Calculated properties

Q: What does ωB97X-D3(BJ) give for gaseous RhBr(CO)2 (name: bromodicarbonylrhodium)?
A: The R_Rh–Br is 2.373 Å, the distance from the Rh centre to the nearest ligand C atom is 1.806 Å, the maximum Rh–C distance (central atom to ligand) is 1.878 Å, the smallest bromine–rhodium–carbon angle is 98 deg, the maximum Br-Rh-C angle is 173 deg and the C-Rh-C bond angle is 90 deg.

Task: estimate the ωB97X-D3(BJ) result for gaseous RhBr(CO)⁺ (doublet, cation of: bromo(carbonyl)rhodium).
Answer: R_Rh–Br 2.309 Å, R_Rh–C 1.879 Å and Br-Rh-C bond angle 88 deg